| crystal | case | functional | remark | initial-state zinc 1s core-electron binding energy minus its mean value in the film without defects [eV] | Zn 1s binding energy shift without final-state effects, relative to the same atom in the absence of the defect [eV] |
|---|---|---|---|---|---|
| amorphous Ga-Zn oxide (Ga:Zn = 1:2) | Zn atom (bonded to 4 O; 2.56 Å from the defect) at interstitial H (charge -1; as a hydroxyl; nearest metals Zn at 2.4 Å, Zn at 2.6 Å, Zn at 2.6 Å, Zn at 2.6 Å and Zn at 2.7 Å) | r2SCAN | not checked against measurements; a learned potential made the glass; metals trap two of the electrons, and in HSE06 such forms are almost never as stable as charge +1; includes a lasting rearrangement of the glass; without the cell's charged background, about 0.2 eV higher per unit of positive charge; with the core hole its sign may differ | 0.32 | -0.23 |
| amorphous InGaZnO<sub>4</sub> (a-InGaZnO<sub>4</sub>) | Zn atom (neighbours O at 1.96, 1.99, 2.12 and 2.43 Å; H at 1.62 Å; nearest metal Ga at 2.78 Å; 1.62 Å from the defect) at an O vacancy with one H 2.1 Å away (charge -1; as H on metal; the missing O was bonded to 1 Ga and 2 Zn; the metals nearest to the vacant site are Zn at 1.4 Å, Ga at 1.6 Å, Zn at 2.8 Å, Zn at 3.4 Å and Zn at 3.6 Å) | r2SCAN | not checked against measurements; a learned potential made the glass; metals trap two of the electrons, and in HSE06 such forms are almost never as stable as charge +1; without the cell's charged background, about 0.2 eV higher per unit of positive charge; with the core hole its sign may differ | -0.11 | 0.00 |